r2SCAN gives RuScNaH<sub>6</sub> (F-43m) a mean atomic volume of 8.5 Å3/atom. HSE06 gives MgZn7S5Se3 (P3m1) (remark: doubtful: it includes the strain energy of another functional's geometry) a formation energy per atom of -0.96 eV per atom.